Relaxed structures from a DFT study of these cases:
- an O vacancy with added 2 F near the interface of orthorhombic HfO2(100) on amorphous SiO2
- an O vacancy near the interface of orthorhombic HfO2(100) on amorphous SiO2

They can include metastable forms and reference structures, such as a clean host or a free molecule. Learned potentials proposed many of the starting structures, and made any amorphous part.

A periodic cell (F2Hf50O173Si37), relaxed in r2SCAN:
262
Lattice="11.2608 0 0 0.0512 11.2991 0 0 0 25.829" pbc="T T T"
O 11.146 10.228 0.015
O 6.693 1.092 0.117
O 2.862 6.021 0.142
O 4.922 7.655 0.219
O 9.262 1.913 0.286
O 0.337 6.769 0.303
O 7.229 8.851 0.274
O 4.852 4.155 0.399
O 2.433 10.92 0.372
Hf 2.389 1.842 0.94
Hf 9.066 4.119 0.939
Hf 1.086 4.967 0.946
Hf 3.537 9.303 1.078
Hf 11.246 8.581 1.169
Hf 6.794 10.706 1.236
Hf 5.866 2.802 1.33
Hf 4.604 5.88 1.277
Hf 10.417 0.615 1.415
Hf 8.191 7.384 1.395
O 8.745 10.705 1.732
O 4.213 1.608 1.773
O 10.858 3.7 1.83
O 6.544 6.19 1.86
O 1.847 8.423 1.876
O 0.941 1.092 2.425
O 7.657 3.329 2.397
O 2.007 3.394 2.433
O 5.317 10.052 2.383
O 9.89 7.906 2.538
O 3.193 5.563 2.637
O 8.85 5.592 2.574
O 4.144 7.877 2.643
O 10.994 10.194 2.649
O 6.454 1.021 2.695
O 0.709 6.116 2.935
O 5.278 4.004 3.019
O 7.478 8.613 3
O 3.019 10.679 2.997
O 9.757 1.629 3.086
Hf 4.59 0.528 3.588
Hf 0.256 2.848 3.594
Hf 7.02 5.108 3.63
Hf 2.408 7.292 3.603
Hf 9.233 9.662 3.688
Hf 5.627 8.558 3.949
Hf 7.91 1.824 3.984
Hf 3.408 4.064 4.01
Hf 10.26 6.289 4.011
Hf 1.266 10.838 3.951
O 3.474 1.971 4.452
O 10.302 4.232 4.515
O 5.792 6.496 4.476
O 1.251 8.746 4.489
O 8.059 11.066 4.498
O 0.504 1.282 4.971
O 7.255 3.57 5.035
O 9.515 8.079 5.037
O 5.038 10.323 4.995
O 2.723 5.805 5.099
O 1.65 3.542 5.222
O 8.421 5.817 5.211
O 3.918 8.055 5.245
O 10.672 10.321 5.203
O 6.123 1.311 5.269
O 9.12 2.048 5.694
O 4.647 4.255 5.721
O 0.157 6.509 5.731
O 6.894 8.789 5.684
O 2.459 11.055 5.7
Hf 0.071 8.602 6.235
Hf 6.805 10.868 6.243
Hf 2.279 1.812 6.275
Hf 9.069 4.089 6.267
Hf 4.534 6.328 6.264
Hf 10.311 0.627 6.513
Hf 5.846 2.881 6.628
Hf 8.063 7.418 6.588
Hf 3.643 9.657 6.592
Hf 1.339 5.099 6.684
O 6.381 6.212 7.134
O 1.906 8.561 7.128
O 8.619 10.761 7.106
O 4.102 1.791 7.206
O 10.849 3.97 7.219
O 0.792 1.13 7.51
O 3.13 5.644 7.65
O 9.837 7.982 7.618
O 5.396 10.214 7.63
O 7.623 3.45 7.696
O 10.986 10.179 7.762
O 6.524 1.159 7.879
O 1.945 3.373 7.934
O 8.748 5.695 7.858
O 4.242 7.951 7.855
O 9.688 1.671 8.243
O 0.758 6.313 8.33
O 3.089 10.799 8.348
O 5.281 3.926 8.437
O 7.478 8.539 8.354
Hf 2.478 7.425 8.847
Hf 9.187 9.77 8.831
Hf 4.756 0.649 8.93
Hf 6.921 5.223 8.911
Hf 0.014 2.802 8.987
Hf 1.233 10.793 9.062
Hf 10.147 6.554 9.174
Hf 7.916 1.934 9.278
Hf 3.447 3.911 9.303
Hf 5.659 8.647 9.3
O 1.191 8.766 9.64
O 5.629 6.547 9.713
O 10.593 4.596 9.944
O 8.216 11.27 9.945
O 0.824 1.235 9.965
O 3.546 1.91 10.023
O 2.751 5.751 10.156
O 9.503 8.27 10.238
O 5.114 10.432 10.241
O 10.643 10.504 10.301
O 7.392 3.677 10.406
O 8.427 5.989 10.401
O 6.123 1.467 10.491
O 9.657 2.372 10.602
O 1.648 3.456 10.572
O 3.813 8.125 10.606
O 11.282 6.76 10.972
O 6.812 8.833 10.983
O 4.666 4.249 11.078
O 2.171 10.787 11.104
Hf 9.095 4.314 11.438
Hf 1.127 5.214 11.372
Hf 0.099 8.81 11.418
Hf 2.124 1.545 11.523
Hf 4.417 6.303 11.467
Hf 6.665 10.899 11.648
Hf 9.742 0.414 11.675
Hf 8.183 7.648 11.911
Hf 6.024 2.938 12.067
O 6.366 6.282 12.144
F 8.059 1.542 12.164
Hf 3.26 9.512 12.28
O 8.443 10.378 12.343
F 0.22 1.465 12.403
O 1.7 8.359 12.389
O 10.934 4.165 12.541
O 2.483 5.881 12.745
O 9.939 8.166 12.903
O 10.883 10.441 12.948
O 3.346 0.797 12.981
O 8.81 5.817 12.954
O 5.942 1.12 13.066
O 5.145 10.203 13.073
O 7.585 3.762 13.185
O 1.964 3.259 13.316
O 4.516 7.383 13.306
O 4.64 3.255 13.49
Si 6.066 7.026 13.614
O 7.202 8.139 13.629
Si 4.689 0.347 13.781
Si 0.473 3.785 13.894
Si 10.26 9.342 13.994
Si 7.911 5.089 14.121
Si 3.318 3.454 14.324
O 2.804 9.763 14.257
Si 2.252 5.984 14.393
O 0.797 5.213 14.591
O 6.539 5.827 14.639
O 11.016 2.644 14.719
O 0.271 8.841 14.842
O 3.325 4.932 14.983
O 9.11 9.626 15.1
O 2.315 7.336 15.218
Si 1.85 8.898 15.202
O 4.711 0.583 15.403
O 8.853 4.947 15.434
O 2.918 2.392 15.483
O 0.411 0.311 15.915
Si 11.071 1.792 16.092
Si 4.121 1.774 16.367
O 9.487 7.367 16.424
O 9.523 1.609 16.517
O 5.131 3.051 16.519
Si 9.153 8.956 16.589
Si 9.431 5.78 16.718
O 1.773 9.506 16.732
O 10.83 5.082 17.14
Si 0.54 10.488 17.113
O 0.609 2.692 17.179
O 7.54 3.072 17.34
O 7.728 9.139 17.389
O 10.375 9.715 17.361
Si 8.748 2.147 17.822
Si 6.061 3.527 17.751
O 3.665 1.374 17.877
Si 11.124 3.802 18.098
O 8.581 5.546 18.052
O 6.059 5.103 18.153
O 0.749 0.076 18.453
O 8.162 0.882 18.618
O 9.795 3.05 18.679
Si 7.046 8.891 18.863
O 5.588 2.682 19.045
Si 7.308 5.782 18.977
O 5.439 9.046 19.166
Si 4.254 1.821 19.343
O 0.778 4.248 19.328
O 7.277 7.354 19.252
O 1.302 6.854 19.649
O 0.626 9.351 19.942
O 7.782 9.905 19.886
Si 0.348 10.925 19.938
Si 8.45 0.043 19.963
O 4.688 0.502 20.141
O 10.06 11.164 20.196
O 3.312 2.658 20.384
O 7.489 5.058 20.406
Si 1.204 5.396 20.352
O 3.098 8.677 20.435
Si 1.555 8.199 20.522
Si 4.703 8.76 20.604
O 2.669 5.106 20.936
O 1.071 0.442 21.081
O 7.926 0.91 21.195
O 5.112 4.346 21.179
O 5.231 7.407 21.325
Si 3.601 3.901 21.421
O 0.195 5.486 21.623
Si 4.699 0.156 21.727
Si 6.607 4.616 21.683
O 5.093 9.888 21.71
O 1.002 7.938 22.029
O 7.248 3.263 22.263
O 3.284 0.407 22.401
Si 7.239 1.667 22.404
Si 1.712 0.662 22.531
O 5.745 1.073 22.547
O 6.511 5.754 22.835
Si 0.433 6.607 22.78
Si 5.479 7.005 22.878
O 3.416 3.672 23.021
O 1.421 2.147 23.114
O 4.087 6.689 23.622
O 10.336 6.74 23.64
O 1.211 10.892 23.629
O 8.105 1.387 23.75
O 6.185 8.204 23.733
O 1.609 6.227 23.805
Si 2.532 2.852 24.11
Si 2.813 6.961 24.622
O 3.322 1.738 24.95
O 2.641 8.488 25.125
Si 7.901 1.927 25.235
Si 10.136 6.429 25.234
Si 5.861 8.681 25.224
Si 1.132 11.07 25.216
O 1.876 3.58 25.468
O 10.631 4.782 25.491
O 7.409 3.429 25.586
O 5.189 10.11 25.593
O 0.576 1.241 25.734
O 8.589 5.887 25.793
O 9.636 7.977 25.82

A periodic cell (F2Hf50O173Si37, charge +2), relaxed in r2SCAN:
262
Lattice="11.2608 0 0 0.0512 11.2991 0 0 0 25.829" pbc="T T T"
O 11.152 10.244 0.031
O 6.71 1.083 0.133
O 2.861 6.025 0.145
O 4.93 7.666 0.207
O 9.273 1.898 0.292
O 0.33 6.758 0.313
O 7.236 8.848 0.279
O 4.855 4.135 0.433
O 2.443 10.923 0.38
Hf 2.423 1.841 0.926
Hf 9.079 4.107 0.927
Hf 1.086 4.948 0.909
Hf 3.544 9.293 1.049
Hf 4.618 5.89 1.243
Hf 11.256 8.58 1.158
Hf 6.81 10.697 1.238
Hf 5.893 2.783 1.34
Hf 10.435 0.614 1.423
Hf 8.203 7.379 1.389
O 4.238 1.585 1.787
O 10.873 3.685 1.835
O 8.762 10.7 1.759
O 6.552 6.177 1.866
O 1.855 8.416 1.882
O 7.69 3.316 2.412
O 2.036 3.398 2.429
O 5.337 10.058 2.4
O 0.958 1.095 2.461
O 9.908 7.9 2.539
O 8.868 5.584 2.568
O 4.165 7.888 2.632
O 6.488 1.01 2.721
O 3.263 5.568 2.656
O 11.015 10.187 2.665
O 0.743 6.099 2.946
O 7.497 8.605 3.011
O 3.029 10.672 3.033
O 9.784 1.612 3.124
O 5.317 3.943 3.063
Hf 4.609 0.509 3.583
Hf 0.284 2.841 3.586
Hf 7.037 5.09 3.614
Hf 2.43 7.291 3.575
Hf 9.251 9.658 3.684
Hf 5.641 8.557 3.938
Hf 7.939 1.804 3.995
Hf 3.438 4.048 3.987
Hf 10.28 6.277 3.983
Hf 1.272 10.844 3.958
O 3.482 1.945 4.469
O 10.311 4.212 4.515
O 5.812 6.488 4.48
O 1.269 8.747 4.491
O 8.084 11.045 4.545
O 0.518 1.293 5.047
O 9.548 8.071 5.04
O 5.058 10.315 5.02
O 7.291 3.553 5.055
O 2.754 5.801 5.103
O 1.679 3.539 5.208
O 8.44 5.803 5.192
O 3.939 8.05 5.238
O 10.672 10.341 5.24
O 6.161 1.289 5.302
O 4.664 4.236 5.73
O 0.173 6.497 5.728
O 6.927 8.784 5.697
O 2.443 11.035 5.738
O 9.134 2.01 5.767
Hf 2.303 1.794 6.246
Hf 9.098 4.071 6.242
Hf 4.563 6.319 6.236
Hf 0.11 8.594 6.205
Hf 6.841 10.844 6.252
Hf 8.095 7.39 6.55
Hf 10.348 0.628 6.586
Hf 5.867 2.868 6.608
Hf 1.383 5.116 6.624
Hf 3.644 9.633 6.582
O 6.405 6.2 7.114
O 1.933 8.468 7.111
O 4.132 1.733 7.17
O 10.908 3.949 7.172
O 8.652 10.784 7.217
O 9.892 7.933 7.622
O 5.404 10.19 7.639
O 0.844 1.143 7.654
O 7.644 3.424 7.714
O 3.168 5.627 7.673
O 8.772 5.659 7.81
O 11.083 10.161 7.77
O 6.534 1.129 7.937
O 2.003 3.368 7.889
O 4.269 7.933 7.852
O 7.52 8.49 8.347
O 9.742 1.714 8.416
O 5.296 3.913 8.418
O 0.784 6.234 8.36
O 3.061 10.756 8.369
Hf 2.489 7.432 8.845
Hf 9.317 9.632 8.782
Hf 4.717 0.634 8.867
Hf 0.19 2.867 8.897
Hf 6.944 5.207 8.87
Hf 10.179 6.394 9.147
Hf 3.471 4.015 9.249
Hf 5.694 8.621 9.243
Hf 1.226 10.845 9.184
Hf 7.898 1.979 9.28
O 5.66 6.539 9.695
O 1.219 8.781 9.667
O 10.375 4.369 9.839
O 3.524 1.931 9.914
O 8.124 11.079 9.931
O 2.75 5.794 10.189
O 9.531 8.14 10.219
O 5.057 10.404 10.217
O 0.588 1.289 10.265
O 10.655 10.435 10.301
O 7.28 3.693 10.391
O 8.398 5.921 10.373
O 1.665 3.528 10.526
O 6.144 1.41 10.57
O 3.835 8.124 10.572
O 9.18 2.219 10.975
O 11.267 6.58 11.002
O 6.846 8.852 10.985
O 4.601 4.238 11.069
O 2.302 10.883 11.161
Hf 4.452 6.341 11.44
Hf 11.284 8.709 11.393
O 8.45 11 11.373
Hf 2.292 1.645 11.532
Hf 9.048 4.242 11.473
Hf 1.267 5.22 11.561
Hf 6.424 10.837 11.605
Hf 10.275 0.686 11.776
Hf 8.164 7.497 11.815
Hf 5.96 2.993 12.07
O 6.365 6.274 12.158
O 1.666 8.277 12.338
Hf 3.237 9.421 12.303
O 10.936 3.971 12.437
F 0.684 1.33 12.8
O 2.758 5.935 12.756
O 3.606 1.166 12.944
O 9.812 8.141 12.856
O 10.808 10.286 12.875
O 8.807 5.758 12.956
O 6.18 1.15 13.095
O 5.061 10.329 13.097
O 7.54 3.742 13.169
O 4.578 7.587 13.223
O 2.028 3.412 13.263
F 9.325 1.131 13.399
O 7.237 8.219 13.52
O 4.733 3.453 13.594
Si 6.089 7.125 13.593
Si 4.829 0.521 13.808
Si 0.482 3.831 13.835
Si 10.229 9.249 13.999
Si 7.869 5.077 14.133
O 0.768 5.422 14.165
O 2.676 9.845 14.184
Si 3.347 3.526 14.36
Si 2.302 6.073 14.357
O 6.536 5.919 14.618
O 11.136 2.806 14.826
O 0.247 8.728 14.798
O 3.177 4.956 15.103
O 9.078 9.589 15.069
O 2.388 7.416 15.179
Si 1.807 8.942 15.187
O 4.789 0.687 15.418
O 2.93 2.399 15.44
O 8.793 4.942 15.445
O 0.381 0.342 15.904
Si 11.08 1.836 16.123
Si 4.123 1.847 16.392
O 9.469 7.359 16.4
O 9.521 1.695 16.492
O 5.078 3.16 16.552
Si 9.121 8.946 16.585
Si 9.416 5.774 16.721
O 1.724 9.544 16.698
O 10.832 5.052 17.06
Si 0.498 10.527 17.113
O 0.627 2.669 17.254
O 7.51 3.102 17.326
O 10.346 9.726 17.323
O 7.701 9.129 17.374
Si 8.734 2.194 17.808
Si 6.052 3.583 17.781
O 3.659 1.408 17.879
Si 11.12 3.818 18.102
O 8.612 5.563 18.081
O 6.082 5.154 18.188
O 0.718 0.088 18.455
O 8.172 0.909 18.587
O 9.771 3.099 18.675
Si 7.04 8.905 18.869
Si 7.341 5.812 19.017
O 5.582 2.709 19.053
O 5.431 9.032 19.155
O 0.765 4.303 19.316
O 7.324 7.384 19.289
Si 4.25 1.845 19.355
O 1.311 6.886 19.654
Si 8.437 0.085 19.946
O 7.761 9.952 19.861
Si 0.327 10.94 19.95
O 0.603 9.366 19.951
O 4.682 0.518 20.137
O 10.042 11.19 20.202
O 3.308 2.677 20.393
O 7.511 5.073 20.437
Si 1.206 5.429 20.355
O 3.09 8.722 20.439
Si 1.553 8.229 20.531
Si 4.696 8.771 20.598
O 2.666 5.126 20.945
O 1.064 0.452 21.083
O 7.907 0.966 21.166
O 5.118 4.369 21.176
O 5.21 7.412 21.321
Si 3.607 3.926 21.421
O 0.189 5.511 21.619
Si 4.704 0.16 21.722
Si 6.609 4.632 21.702
O 5.113 9.896 21.695
O 1.013 7.959 22.044
O 7.234 3.284 22.304
O 3.287 0.393 22.403
Si 7.231 1.685 22.402
Si 1.718 0.66 22.528
O 5.742 1.08 22.55
Si 0.429 6.625 22.777
O 6.503 5.773 22.851
Si 5.471 7.021 22.87
O 3.432 3.688 23.024
O 1.44 2.143 23.122
O 4.082 6.708 23.628
O 10.333 6.75 23.642
O 1.213 10.898 23.637
O 8.105 1.38 23.745
O 6.184 8.225 23.721
O 1.595 6.23 23.816
Si 2.557 2.852 24.098
Si 2.804 6.963 24.616
O 3.351 1.746 24.954
O 2.628 8.488 25.139
Si 7.913 1.914 25.229
Si 10.137 6.428 25.227
Si 5.874 8.692 25.212
Si 1.141 11.079 25.219
O 1.893 3.576 25.46
O 10.634 4.771 25.482
O 7.42 3.415 25.6
O 5.2 10.116 25.606
O 0.596 1.248 25.76
O 8.597 5.883 25.796
O 9.64 7.979 25.823

A periodic cell (F2Hf50O173Si37), relaxed in r2SCAN:
262
Lattice="11.2608 0 0 0.0512 11.2991 0 0 0 25.829" pbc="T T T"
O 11.158 10.243 0.019
O 6.703 1.097 0.108
O 2.866 6.032 0.165
O 4.926 7.66 0.218
O 9.271 1.919 0.282
O 0.332 6.778 0.32
O 7.231 8.86 0.266
O 4.862 4.165 0.395
O 2.444 10.934 0.377
Hf 2.404 1.855 0.934
Hf 9.071 4.13 0.931
Hf 1.086 4.968 0.932
Hf 3.545 9.316 1.085
Hf 11.25 8.596 1.175
Hf 6.805 10.714 1.23
Hf 5.878 2.809 1.323
Hf 4.617 5.886 1.282
Hf 10.425 0.628 1.417
Hf 8.197 7.399 1.396
O 8.755 10.715 1.728
O 4.227 1.613 1.764
O 10.863 3.7 1.82
O 6.555 6.203 1.859
O 1.849 8.437 1.882
O 0.95 1.106 2.431
O 7.67 3.338 2.391
O 2.018 3.413 2.41
O 5.326 10.067 2.381
O 9.896 7.918 2.545
O 8.861 5.604 2.561
O 4.148 7.899 2.644
O 6.471 1.033 2.687
O 3.219 5.584 2.656
O 10.996 10.208 2.658
O 0.721 6.118 2.94
O 5.291 4.009 3.01
O 7.486 8.629 2.996
O 3.023 10.686 3.003
O 9.767 1.634 3.095
Hf 4.606 0.531 3.583
Hf 0.266 2.858 3.589
Hf 7.033 5.117 3.624
Hf 2.412 7.312 3.603
Hf 9.239 9.675 3.696
Hf 7.921 1.826 3.985
Hf 3.421 4.074 4
Hf 10.267 6.296 4.004
Hf 5.634 8.572 3.951
Hf 1.266 10.85 3.956
O 3.472 1.973 4.431
O 10.293 4.231 4.495
O 5.795 6.506 4.466
O 1.245 8.761 4.493
O 8.058 11.07 4.497
O 0.503 1.3 4.991
O 7.267 3.572 5.027
O 9.526 8.096 5.043
O 5.037 10.33 4.994
O 2.729 5.821 5.103
O 1.662 3.556 5.193
O 8.428 5.826 5.194
O 3.924 8.063 5.243
O 10.675 10.353 5.231
O 6.133 1.31 5.253
O 9.113 2.032 5.736
O 4.648 4.262 5.706
O 0.158 6.523 5.726
O 6.911 8.801 5.679
O 2.447 11.057 5.701
Hf 2.287 1.81 6.243
Hf 6.819 10.873 6.248
Hf 9.069 4.089 6.259
Hf 4.55 6.335 6.257
Hf 0.06 8.624 6.252
Hf 10.314 0.638 6.57
Hf 5.848 2.875 6.613
Hf 1.355 5.131 6.637
Hf 8.085 7.428 6.585
Hf 3.621 9.657 6.593
O 10.889 3.965 7.141
O 6.394 6.223 7.108
O 1.898 8.513 7.117
O 8.645 10.776 7.114
O 4.101 1.758 7.152
O 0.818 1.155 7.558
O 9.867 7.953 7.635
O 5.382 10.205 7.604
O 7.621 3.432 7.682
O 3.143 5.647 7.663
O 8.758 5.674 7.815
O 11.001 10.203 7.808
O 6.481 1.17 7.864
O 1.985 3.385 7.881
O 4.238 7.95 7.85
O 7.5 8.514 8.339
O 9.737 1.718 8.395
O 5.271 3.941 8.395
O 0.76 6.248 8.353
O 3.035 10.788 8.353
Hf 4.714 0.638 8.896
Hf 0.183 2.862 8.892
Hf 6.943 5.199 8.878
Hf 2.467 7.444 8.853
Hf 9.192 9.772 8.888
Hf 10.15 6.451 9.161
Hf 5.678 8.643 9.25
Hf 1.184 10.848 9.163
Hf 7.895 1.873 9.287
Hf 3.456 4.008 9.265
O 5.649 6.536 9.681
O 1.19 8.785 9.658
O 10.35 4.354 9.837
O 7.982 11.142 9.762
O 3.527 1.961 9.925
O 0.72 1.302 10.089
O 2.74 5.811 10.185
O 9.534 8.194 10.23
O 5.094 10.403 10.177
O 7.295 3.695 10.367
O 8.403 5.948 10.381
O 10.612 10.497 10.402
O 6.112 1.457 10.53
O 1.644 3.558 10.534
O 3.837 8.136 10.562
O 4.605 4.263 11.047
O 11.266 6.603 10.984
O 6.839 8.8 10.971
O 9.101 2.14 11.061
O 2.284 10.853 11.14
Hf 4.466 6.349 11.426
Hf 0.054 8.759 11.409
Hf 2.216 1.609 11.512
Hf 9.044 4.222 11.458
Hf 6.658 10.864 11.543
Hf 1.253 5.245 11.561
Hf 8.187 7.538 11.846
Hf 5.962 3.002 12.022
Hf 9.879 0.521 12.081
O 6.379 6.242 12.149
O 1.717 8.265 12.31
Hf 3.283 9.451 12.264
O 8.413 10.632 12.335
O 10.92 3.994 12.455
F 0.523 1.38 12.633
O 2.783 5.895 12.752
O 3.553 1.095 12.935
O 8.815 5.743 12.949
O 9.888 8.118 12.876
O 6.17 1.186 13.029
O 5.124 10.315 13.01
O 10.992 10.266 13.012
O 7.548 3.72 13.159
O 4.599 7.546 13.231
O 2.016 3.361 13.253
O 4.713 3.413 13.553
Si 6.101 7.063 13.593
O 7.271 8.13 13.58
Si 4.849 0.488 13.714
F 9.423 1.386 13.736
Si 0.489 3.814 13.825
Si 10.306 9.198 14.031
Si 7.881 5.049 14.112
O 0.796 5.408 14.158
O 2.725 9.797 14.18
Si 3.337 3.469 14.328
Si 2.341 6.032 14.347
O 6.527 5.844 14.619
O 11.23 2.834 14.908
O 0.295 8.623 14.863
O 3.182 4.889 15.097
O 9.157 9.547 15.11
O 2.462 7.362 15.192
Si 1.868 8.884 15.173
O 4.833 0.657 15.347
O 2.946 2.351 15.434
O 8.812 4.934 15.436
O 0.436 0.32 15.93
Si 11.125 1.81 16.148
Si 4.172 1.795 16.332
O 9.567 1.649 16.532
O 5.113 3.122 16.513
O 9.524 7.325 16.457
Si 9.198 8.917 16.614
Si 9.438 5.735 16.718
O 1.804 9.507 16.688
O 10.838 4.991 17.076
Si 0.583 10.484 17.111
O 0.641 2.609 17.334
O 7.539 3.094 17.295
O 7.774 9.118 17.408
O 10.427 9.693 17.36
Si 6.073 3.566 17.735
O 3.727 1.362 17.837
Si 8.737 2.167 17.806
Si 11.113 3.773 18.134
O 8.629 5.531 18.084
O 6.097 5.138 18.155
O 0.846 0.014 18.468
O 8.111 0.906 18.586
O 9.757 3.063 18.707
Si 7.079 8.889 18.88
O 5.607 2.711 19.025
Si 7.349 5.789 18.998
O 5.466 9.028 19.161
Si 4.283 1.831 19.311
O 7.333 7.36 19.289
O 0.731 4.286 19.357
O 1.298 6.877 19.669
Si 8.445 0.083 19.93
O 7.793 9.933 19.888
Si 0.354 10.928 19.94
O 0.57 9.347 20.026
O 4.722 0.521 20.122
O 10.067 11.234 20.094
O 3.325 2.666 20.342
O 7.507 5.055 20.423
Si 1.197 5.42 20.372
O 3.095 8.715 20.397
Si 1.561 8.217 20.546
Si 4.701 8.766 20.589
O 2.668 5.107 20.928
O 1.048 0.454 21.093
O 7.955 0.945 21.18
O 5.116 4.356 21.161
O 5.202 7.411 21.324
Si 3.607 3.901 21.396
O 0.2 5.508 21.65
Si 4.71 0.166 21.706
Si 6.604 4.622 21.688
O 5.091 9.895 21.69
O 1.076 7.935 22.071
O 7.235 3.272 22.282
O 3.29 0.429 22.367
Si 7.251 1.674 22.399
Si 1.718 0.672 22.529
O 5.765 1.062 22.538
O 6.499 5.765 22.833
Si 0.455 6.619 22.808
Si 5.464 7.014 22.877
O 3.428 3.663 22.996
O 1.425 2.155 23.113
O 4.079 6.692 23.63
O 1.237 10.899 23.634
O 8.12 1.39 23.742
O 10.351 6.777 23.65
O 6.172 8.217 23.726
O 1.609 6.21 23.846
Si 2.543 2.86 24.098
Si 2.816 6.966 24.642
O 3.332 1.747 24.941
O 2.64 8.495 25.136
Si 7.913 1.932 25.227
Si 10.139 6.448 25.239
Si 5.86 8.689 25.221
Si 1.145 11.082 25.22
O 1.889 3.592 25.452
O 10.634 4.795 25.481
O 7.42 3.434 25.577
O 5.189 10.117 25.594
O 0.588 1.254 25.735
O 8.594 5.904 25.788
O 9.64 7.997 25.825
